DFT results

O interstitial at the SiO2/Si0.75Ge0.25(110) interface (Si0.75Ge0.25 strained to Si), 1.8 Å deep in Si0.75Ge0.25 from interface 1, bonded to 2 Si in the 0 charge state and to 2 Si in the -2 state
functional: HISS
remark: one site in one model; shallow levels aren't counted
stable charge across the gap of Si0.75Ge0.25: 0.00 e

N on Si's site with added H near the interface of pseudomorphic Si0.75Ge0.25 on Si(001), 7.2 Å into the Si from interface 1
functional: DFT-r2SCAN
remark: one site in one model; shallow levels aren't counted
stable charge across the gap of Si0.75Ge0.25: 0.00 e